Calculated properties

Within transition-state theory on r2SCAN+rVV10, the reaction RuCp2 → Ru(C5H5)* + C5H5* (RuCp2 = bis(cyclopentadienyl)ruthenium) on monoclinic HfO2(-111) hydroxylated to 2.3 OH/nm² at terminal sites and 2.3 OH/nm² at bridging sites (1.31 nm² cell, gas at 10 Pa) (remark: this method missed its lab check on sticking probabilities; the adsorbed and transition states count from slightly different forms of the surface; the product can fall back, so it assumes a further step that takes 1 s; with estimated vibrations) is found to have a common logarithm of the net per-site reaction rate in s⁻¹ at 150 °C, competition from other reactions ignored of -20.4, a common logarithm of the net per-site reaction rate in s⁻¹ at 250 °C, competition from other reactions ignored of -19.0, a common logarithm of the net per-site reaction rate in s⁻¹ at 350 °C, competition from other reactions ignored of -18.0 and a common logarithm of the net per-site reaction rate in s⁻¹ at 450 °C, competition from other reactions ignored of -17.3.
MoCl5 adsorbed on a full inhibitor layer of diethyl sulfide (bound by Et2S → C2H5S* + C2H5*; 2.2 per nm²), less one molecule per cell, on bare (100) face of TiN (1.78 nm² cell) was studied in r2SCAN+rVV10 (remark: its electronic state is in doubt), where its d_min(Cl_molecule–Ti_surface) equals 2.40 Å, its vertical distance of the precursor's Mo above the undisturbed layer's highest heavy atom equals -1.1 Å and its net QTAIM (Bader) charge of the adsorbed species equals -1.38 e.
Within transition-state theory on rev-vdW-DF2//r2SCAN+rVV10, the reaction C8H18O3P* + H2O → OctPO3H2 + OH* at a full inhibitor layer of octylphosphonic acid (bound by OctPO3H2 + OH* → PC8H18O3* + H2O; 4.1 per nm²) on amorphous SiO2 with 4.1 OH per nm² (1.45 nm² cell, gas at 10 Pa) (remark: r2SCAN+rVV10 missed its lab check on layers' densities and losses; a higher saddle may lie on the way; no saddle was found; one patch of a glass that a learned potential made; the reference surface relaxed to a lower form; the slab has a lower form) is found to have a log10 γ (γ = reaction probability per collision) at 250 °C of -3.0.
The reaction Ru(EtCp)2 → C14H17Ru* + H* (by C-H scission; Ru(EtCp)2 = bis(ethylcyclopentadienyl)ruthenium) at a full inhibitor layer of hexanethiol (bound by HexSH → C6H13S* + ½ H2; 5.7 per nm²), less one molecule per cell, on Ru (0001), bare (1.57 nm² cell, gas at 10 Pa) was studied in transition-state theory on optB88-vdW//r2SCAN+rVV10 (remark: not checked against measurements; with estimated vibrations), where its log10 of the surface reaction rate constant relative to the adsorbed state, k in s⁻¹, T = 250 °C equals -2.5.
TiBr4 adsorbed on a full inhibitor layer of butanethiol (bound by BuSH → C4H9S* + ½ H2; 6.1 per nm²) on Cu (111), bare (1.48 nm² cell) was studied in transition-state theory on optB88-vdW//r2SCAN+rVV10 (remark: not checked against measurements; with estimated vibrations), where its log10 of the first-order rate constant for molecular desorption in s⁻¹ at 250 °C equals 11.6 and its log10 of the first-order rate constant for molecular desorption in s⁻¹ at 400 °C equals 12.8.
HfCl4 adsorbed on a full inhibitor layer of pinacolborane (bound by HBpin + H* → BC6H12O2* + H2; 1.7 per nm²) on amorphous Si3N4 with surface densities of 4.3 NH2 and 4.3 NH per nm² (1.16 nm² cell) was studied in transition-state theory on r2SCAN+rVV10 (remark: not checked against measurements; one patch of a glass that a learned potential made; the slab has a lower form; with estimated vibrations), where its Arrhenius activation energy Ea,des for desorption of the intact molecule, T = 250 °C equals 1.64 eV, its log₁₀ of the Arrhenius prefactor for desorption of the intact molecule, in s⁻¹, at 250 °C equals 18.3, its log10 of the first-order rate constant for molecular desorption in s⁻¹ at 150 °C equals -1.2, its log10 of the first-order rate constant for molecular desorption in s⁻¹ at 250 °C equals 2.5 and its log10 of the first-order rate constant for molecular desorption in s⁻¹ at 350 °C equals 5.0.
The reaction [C4H10O3Si]H* + Hf(NMe2)4 → [C4H10O3Si]Hf(NMe2)3* + HNMe2 (Hf(NMe2)4 = tetrakis(dimethylamido)hafnium) at a full inhibitor layer of butyltrihydroxysilane (bound by Si(nBu)(OH)3 → SiC4H11O3* + ½ H2; 5.4 per nm²), less one molecule per cell, on bare W(110) (1.48 nm² cell, gas at 10 Pa) was studied in transition-state theory on rev-vdW-DF2//r2SCAN+rVV10 (remark: not checked against measurements; the reference layer relaxed to a lower form; with estimated vibrations), where its common logarithm of the net per-site reaction rate in s⁻¹ at 150 °C, competition from other reactions ignored equals -17.8, its common logarithm of the net per-site reaction rate in s⁻¹ at 250 °C, competition from other reactions ignored equals -15.7 and its common logarithm of the net per-site reaction rate in s⁻¹ at 350 °C, competition from other reactions ignored equals -14.3.
The reaction O-H* + MoF6 → O-MoF5* + HF on hydroxylated rutile SnO2(110) (4.7 terminal and 4.7 bridging OH per nm²) (1.29 nm² cell) was studied in r2SCAN+rVV10 (remark: this method missed its lab check on barriers; a lower path may exist; a proton moves first, over the path's highest saddle; sensitive to the slab's thickness), where its transition-state energy of a proton's move on adsorption (relative to the separated reactants) equals -0.52 eV.
Within r2SCAN+rVV10, (1,3-cyclohexadiene)(p-cymene)ruthenium adsorbed on Pt (111), bare (1.07 nm² cell) (remark: crowded by its periodic images; its electronic state is in doubt; the adsorbed molecule has a nearly broken bond) is found to have a d_min(Ru_molecule–Pt_surface) of 2.58 Å, a d_min(C_molecule–Pt_surface) of 2.12 Å, a largest Ru-C bond stretch on adsorption of 89 % and a net QTAIM (Bader) charge of the adsorbed species of 0.54 e.
H2 adsorbed on a full inhibitor layer of butyltrihydroxysilane (bound by Si(nBu)(OH)3 + OH* → SiC4H11O3* + H2O; 3.6 per nm²) on amorphous Al2O3 with 7.2 OH per nm² (1.11 nm² cell) was studied in rev-vdW-DF2//r2SCAN+rVV10 (remark: r2SCAN+rVV10 missed its lab check on layers' densities and losses; one patch of a glass that a learned potential made; the slab has a lower form), where its adsorption energy for molecular (undissociated) adsorption, negative if favourable equals -0.01 eV.